| crystal | space group | theory | reflectance (450 nm) [%] | reflectance (550 nm) [%] | reflectance (633 nm) [%] | reflectance (650 nm) [%] |
|---|---|---|---|---|---|---|
| Sr2PtCu3Ge4 | P-4m2 | r2SCAN | 31 | 59 | 69 | 70 |
| Rh5Ir6Cu | #71 | r2SCAN | 76 | 78 | 79 | 80 |
| Mg3Pd4Ga2 | #164 | r2SCAN | 31 | 56 | 68 | 71 |
| Sc2WRu5Si2 | P4/mbm | r2SCAN | 55 | 54 | 55 | 55 |